YAu4Ag2 [I4/mmm], -2% biaxial strain in the (001) plane / vdW-DF2 / near-Fermi-level density of states (DOS, window half-width ≈ 0.2 eV) 0.474 states/eV per atom
rhombohedral Ca4ZnSn2 [No. 166] / DFT (r2SCAN) / heat of formation -0.63 eV/atom